Simulation summary

Task: estimate the transition-state theory on HSE06-D3(BJ)//r²SCAN+rVV10 with a CCSD(T) cluster correction result for the reaction O-SiH2I* + N2O → O-SiHI(OH)* + N2 (oxidant's insertion; following O-H* + SiH2I2 → O-SiH2I* + HI; the grafted Si is bonded to one O of the surface) on (101) face of α-cristobalite (SiO2) bearing 4.9 single silanols (≡Si–OH) per square nanometre (cell area 1.63 nm²) (remark: not checked against measurements).
Answer: base-10 log of the elementary-step rate constant, in s⁻¹, from the adsorbed initial state at 300 °C -4.8 and base-10 log of the elementary-step rate constant, in s⁻¹, from the adsorbed initial state at 400 °C -2.2

Task: estimate the transition-state theory on HSE06-D3(BJ)//r²SCAN+rVV10 with a ωB97M-V cluster correction result for the etch step (*Si)3SiBr + H2O(g) + H2O(g) → (*Si)3Si(OH) + HBr(g) + H2O(g) (H2O replacing Br, with a second H2O as the proton's relay) on slab of Si(111) whose top-layer atoms are each capped with one Br (cell area 1.15 nm²) (remark: r2SCAN+rVV10 missed its lab check on barriers).
Answer: log base 10 of the per-second reaction rate constant of the adsorbed species at 25 °C -19.5, log base 10 of the per-second reaction rate constant of the adsorbed species at 250 °C -8.0 and log base 10 of the per-second reaction rate constant of the adsorbed species at 600 °C -2.1